Calculated properties

| crystal | case | functional | remark | result |
|---|---|---|---|---|
| amorphous InGaZn4O7 capped with amorphous Al2O3 | N on O's site with added H (charge +5; spin moment 1 μB; 6.7 Å into the amorphous InGaZn4O7 from the interface; nearest its centre are H at 1.0 Å, N at 1.0 Å and O at 1.6 Å) in a stack | PBEsol on HSE06 geometries | atoms' shifts narrowly missed their lab check; one small model of the interface; includes a wider rearrangement of the stack; an unsure alignment; atoms move off their sites | initial-state O 1s XPS shift produced by the defect at a single atomic site 1.6 Å from its center 2.72 eV; initial-state O 1s XPS shift produced by the defect at a single atomic site 1.7 Å from its center 1.74 eV; initial-state O 1s XPS shift produced by the defect at a single atomic site 1.8 Å from its center 2.96 eV; defect-induced Zn 2p core-level binding energy shift (initial-state approximation, single atom at 2.7 Å from the defect centre, lower-valued of 2 groups there) 1.01 eV; initial-state contribution to the defect-induced Zn 2p binding-energy shift ΔEB of an individual atom 2.7 Å from the defect center (algebraically higher of 2 distinct shifts at that distance) 1.19 eV; initial-state O 1s XPS shift produced by the defect at a single atomic site 2.8 Å from its center 0.24 eV |
| amorphous SiO2 capped with amorphous HfO2 | O vacancy with added H (charge +3; 0.9 Å into the amorphous HfO2 from the interface; nearest its centre are H at 0.0 Å, O at 1.0 Å and Hf at 2.8 Å) in a stack | PBEsol on HSE06 geometries | atoms' shifts narrowly missed their lab check; one small model of the interface; includes a wider rearrangement of the stack; atoms move off their sites; the passivant doesn't stay bonded at the defect | initial-state O 1s XPS shift produced by the defect at a single atomic site 1.0 Å from its center 0.95 eV; initial-state Hf 4f XPS shift produced by the defect at a single atomic site 2.8 Å from its center 0.83 eV; initial-state Hf 4f XPS shift produced by the defect at a single atomic site 2.9 Å from its center 0.59 eV; initial-state O 1s XPS shift produced by the defect at a single atomic site 2.9 Å from its center 0.67 eV; defect-induced O 1s core-level binding energy shift (initial-state approximation, single atom at 3.0 Å from the defect centre, lower-valued of 2 groups there) 0.38 eV; initial-state contribution to the defect-induced O 1s binding-energy shift ΔEB of an individual atom 3.0 Å from the defect center (algebraically higher of 2 distinct shifts at that distance) 0.66 eV |
| amorphous InGa3Zn2O8 capped with amorphous Al2O3 | interstitial O (charge -2; 0.8 Å into the amorphous InGa3Zn2O8 from the interface; nearest its centre are O at 0.0 Å, Al at 1.8 Å and Ga at 2.0 Å) in a stack | PBEsol on HSE06 geometries | atoms' shifts narrowly missed their lab check; one small model of the interface; includes a wider rearrangement of the stack; atoms move off their sites | initial-state contribution to the defect-induced O 1s binding-energy shift ΔEB of an individual atom 2.8 Å from the defect center (algebraically higher of 2 distinct shifts at that distance) -0.22 eV; defect-induced O 1s core-level binding energy shift (initial-state approximation, single atom at 2.9 Å from the defect centre, lower-valued of 2 groups there) -0.95 eV; initial-state contribution to the defect-induced O 1s binding-energy shift ΔEB of an individual atom 2.9 Å from the defect center (algebraically higher of 2 distinct shifts at that distance) -0.31 eV; initial-state Ga 2p XPS shift produced by the defect at a single atomic site 3.0 Å from its center -0.50 eV; initial-state Al 2p XPS shift produced by the defect at a single atomic site 3.0 Å from its center -0.32 eV; defect-induced O 1s core-level binding energy shift (initial-state approximation, single atom at 3.0 Å from the defect centre, lower-valued of 2 groups there) -0.51 eV |
| HfO2 on Si(001) with an interfacial SiO2 layer | O vacancy (charge 0; 0.9 Å into the amorphous SiO2 from the SiO2/HfO2 interface nearest the channel's upper face; nearest its centre are O at 2.4 Å, Hf at 2.5 Å and O at 2.5 Å) in a stack | PBEsol on HSE06 geometries | atoms' shifts narrowly missed their lab check; one small model of the interface; includes a wider rearrangement of the stack; its carriers may lie in a trap of the stack's own; atoms move off their sites; a lower structure may be missing | initial-state O 1s BE shift due to the defect for the atom with the highest of 3 distinct values 3.2 Å from its center 0.31 eV; initial-state O 1s XPS shift produced by the defect at a single atomic site 3.4 Å from its center 0.11 eV; initial-state Si 2p XPS shift produced by the defect at a single atomic site 3.4 Å from its center -0.01 eV; defect-induced Si 2p core-level binding energy shift (initial-state approximation, single atom at 3.6 Å from the defect centre, lower-valued of 2 groups there) 0.03 eV; initial-state contribution to the defect-induced Si 2p binding-energy shift ΔEB of an individual atom 3.6 Å from the defect center (algebraically higher of 2 distinct shifts at that distance) 0.16 eV |
| (001)Ge/GeO2 structure | interstitial H (charge +1; 1.0 Å into the amorphous GeO2 from the interface; nearest its centre are H at 0.0 Å, O at 1.0 Å and O at 1.5 Å) in a stack | PBEsol on HSE06 geometries | atoms' shifts narrowly missed their lab check; one small model of the interface | initial-state O 1s XPS shift produced by the defect at a single atomic site 2.9 Å from its center 0.41 eV; initial-state Ge 2p XPS shift produced by the defect at a single atomic site 3.0 Å from its center 0.53 eV; initial-state O 1s XPS shift produced by the defect at a single atomic site 3.0 Å from its center 0.66 eV; initial-state O 1s XPS shift produced by the defect at a single atomic site 3.4 Å from its center 0.46 eV; initial-state O 1s XPS shift produced by the defect at a single atomic site 3.5 Å from its center 0.37 eV; initial-state Ge 2p XPS shift produced by the defect at a single atomic site 3.5 Å from its center 0.29 eV |
| nitrided 4H-SiC/SiO2 stack with (0001) and (000-1) interfaces | O vacancy with added H (charge -1; 1.6 Å into the amorphous SiO2 from the interface at the Si face (0001) of 4H-SiC; nearest its centre are Si at 0.6 Å, O at 1.5 Å and O at 1.5 Å) in a stack | PBEsol on HSE06 geometries | atoms' shifts narrowly missed their lab check; one small model of the interface; a lower structure may be missing | initial-state O 1s XPS shift produced by the defect at a single atomic site 4.7 Å from its center -0.20 eV; initial-state Si 2p XPS shift produced by the defect at a single atomic site 4.7 Å from its center -0.22 eV; initial-state O 1s XPS shift produced by the defect at a single atomic site 4.9 Å from its center -0.23 eV; initial-state C 1s XPS shift produced by the defect at a single atomic site 4.9 Å from its center -0.72 eV; initial-state O 1s XPS shift produced by the defect at a single atomic site 5.2 Å from its center -0.29 eV |
| nitrided Si(001)/SiO2 stack | Si dangling bond (backed by three O) with P in place of the Si (charge 0; 5.9 Å into the amorphous SiO2 from the interface; nearest its centre are P at 0.0 Å, O at 1.6 Å and O at 1.6 Å) in a stack | PBEsol on HSE06 geometries | atoms' shifts narrowly missed their lab check; one small model of the interface | initial-state O 1s XPS shift produced by the defect at a single atomic site 3.7 Å from its center 0.00 eV; defect-induced O 1s core-level binding energy shift (initial-state approximation, single atom at 3.8 Å from the defect centre, lower-valued of 2 groups there) -0.03 eV; initial-state contribution to the defect-induced O 1s binding-energy shift ΔEB of an individual atom 3.8 Å from the defect center (algebraically higher of 2 distinct shifts at that distance) 0.03 eV |